Calculated properties

crystal	space group	system	theory	remark	result
Al₃Zn₂NiY₃(101̄0)	P6̄2m	12.0 Å thick film	r2SCAN meta-GGA	-	surface energy γ 1.37 J/m²
Ga₄PtRu₃(101̄0)	R3̄m	4.9 Å thick film	GGA-PBEsol	-	surface energy γ 2.19 J/m²
Al₃Ga₂N₅	R3m	neutral V_N center (site 3 of 5), cell size N_atoms = 40	r2SCAN+D3(BJ)	doubtful	total spin moment ms of the cell 0.125 μ_B; largest atomic spin magnetic moment 0.008 μ_B
In₂Co(100)	Fddd	6.4 Å thick film	r2SCAN meta-GGA	-	largest atomic spin magnetic moment 1.755 μ_B
TiTa2C2	C2/c	-	PET-OMAD-S (machine-learned potential)	-	bulk modulus K 222 GPa
Nb₂F₅	Im3̄m	neutral V_F center (site 2 of 2), cell size N_atoms = 42	OFR2	doubtful: the average over energy may be far from the value at the Fermi level itself, and can even change the other way	near-Fermi-level density of states (DOS, window half-width ≈ 0.4 eV) 0.178 states/eV per atom
Zn₂Mg₈S₈TeSe	Cm	-	HSE06 hybrid DFT	-	calculated E_gap 2.58 eV
Mo₂WSe₃Te₃	Cm	ultrathin sheet, 2 layers thick	rev-vdW-DF2	doubtful	ionization energy 4.85 eV
ZrCu4Zn	F-43m	neutral Zn vacancy, 24-atom cell, from the pure elements	HSE06 hybrid DFT	doubtful: it includes the strain energy of another functional's geometry	ΔEf 2.17 eV
L12 Al₃Ti(111)	Pm3̄m	6.8 Å thick film	LDA (VWN)	doubtful: it includes the strain energy of another functional's geometry	surface energy γ 1.33 J/m²
CdZn3Te4	R3m	(11-20) surface, 4.4 Å film	HSE06 hybrid DFT	-	ionization energy 5.93 eV
Ir₂YO₆	-	film with its surfaces parallel to the (112̄0) planes, ca. 10 Å thick, in the ordered crystal's own setting, outermost O sites occupied by C	GGA-PBEsol	-	calculated E_gap 0.00 eV
P₄N₃Cl₁₁	R3	C_N center, substitution level 1/6	PBEsol+D3	doubtful: it includes the strain energy of another functional's geometry	substitution energy E_sub 4.09 eV
OsCdF₆	R3̄	neutral V_F center, 32-atom simulation cell, with respect to the elemental phases	r2SCAN meta-GGA	doubtful: the cells may differ in a second way, such as a distortion that only some of them made, so their differences needn't come from the stated change	ΔEf 3.68 eV
Pd4CuIn	C2/m	neutral Cu-on-Pd antisite (next to 2 Cu, 3 In and 7 Pd), 36-atom cell, from the pure elements	GGA-PBEsol	-	ΔEf 0.23 eV
Ni7Sn	Fm-3m	Co substituting for Ni (next to 12 Ni), 1 in 28	MACE-MPA-0 (machine-learned potential)	-	substitution energy E_sub -0.03 eV